Simulation summary

Crystal, Space group, System, Theory, Remark, Result
LaNi8P2, C2/m, -, hybrid DFT (HSE06), -, density of states within about 0.4 eV of the Fermi energy 0.429 states/eV per atom
AsGaIn3Sb3(11-20) slab, "R3m, rhombohedral", 6.7 Å thick film, DFT (PBEsol), -, ionisation energy 4.68 eV
Ga2MgO6Sn, "R3, rhombohedral", "neutral Mg vacancy, 40 atoms/cell", PBEsol+SOC, -, net spin magnetization integrated over the cell 2 μB; max. atomic spin moment ms 0.293 μB; maximum absolute local orbital moment 0.003 μB
CN4Sc5, "I4/m, tetragonal", -, DFT (PBEsol), -, V/N 11.4 Å^3/atom
KYTe2, R-3m, "(10-10) surface, 7.7 Å film", DFT (r2SCAN), -, surface energy per unit area 0.63 J/m2
Ag7Cu3(010) slab, "Amm2, orthorhombic", 4.0 Å thick film, hybrid DFT (HSE06), -, vacuum work function 4.40 eV
L12 Cu3Pd, "Pm-3m, cubic", "Cu-site Au, 3.7% Au doping", MS-PBEl, -, density of states within about 0.4 eV of the Fermi energy 0.390 states/eV per atom
HgSe2TeZn2(11-20) slab, "P3m1, trigonal", 6.3 Å thick film, MACE-MPA-0 (machine-learned potential), -, surface energy per unit area 0.18 J/m2
CuGaMnS3, "P1, triclinic", "neutral S vacancy (next to 1 Cu, 1 Ga and 2 Mn), pure-element reservoirs, 36-atom supercell", hybrid DFT (HSE06), doubtful: it includes the strain energy of another functional's geometry, E_f 2.72 eV
BaPt4B4, I4/m, -, PET-OMat-S (machine-learned potential), -, V/N 14.4 Å^3/atom
TaRhCoZn, F-43m, "(110) surface, 8.5 Å film", DFT (r2SCAN), doubtful: it includes the strain energy of another functional's geometry, surface energy per unit area 2.34 J/m2
scheelite-type CaO4W(101) slab, -, 4.7 Å thick film, hybrid DFT (HSE06), -, theoretical band gap 6.61 eV